[PET-OMAD-S (machine-learned potential)] niobium indium antimonide (Nb12InSb3) (Pmmm), neutral In_Nb defect (site 5 of 5), pure-element reservoirs, 32-atom supercell: formation energy = 1.3 eV
[SevenNet-l3i5 (machine-learned potential)] LiF2H (R-3m), neutral V_F defect, pure-element reservoirs, 32-atom supercell: formation energy = 6.2 eV
[MACE-MPA-0 (machine-learned potential)] lithium barium niobium oxide (Li3BaNb4O12) (Im-3), neutral C_i defect, pure-element reservoirs, 40-atom supercell: formation energy = 4.4 eV
[optB88-vdW] tantalum tungsten molybdenum selenide (TaWMo2Se8) (Cm), neutral Mo_i defect, pure-element reservoirs, 24-atom supercell (remark: doubtful: it includes the strain energy of another functional's geometry): formation energy = 1.9 eV
[r2SCAN+D4] cesium copper cadmium selenide (CsCuCdSe2) (C2/m), neutral V_Cu defect, pure-element reservoirs, 30-atom supercell (remark: doubtful: it includes the strain energy of another functional's geometry): formation energy = 1.0 eV
[PET-OMat-S (machine-learned potential)] Mo10Si5P (C2), neutral Si_Mo defect (6-fold site), pure-element reservoirs, 32-atom supercell: formation energy = 0.7 eV
[optB88-vdW] Sr3CuSn3 (P-1), neutral H interstitial, 28-atom cell, from the pure elements (remark: doubtful: it includes the strain energy of another functional's geometry): formation energy = -0.1 eV
[DFT (LDA)] Cd2Zn5S5Se2 (R3m), neutral O_i defect, pure-element reservoirs, 42-atom supercell (remark: doubtful: it includes the strain energy of another functional's geometry): formation energy = -0.3 eV